N on Si's site near the interface of nitrided SiO2 on Si(001), 4.2 Å from interface 1 on the Si side by HSE (remark: one site in one model; shallow levels aren't counted) -> stable charge state at the Si VBM 1 e, equilibrium defect charge for the Fermi level at EC of Si -1 e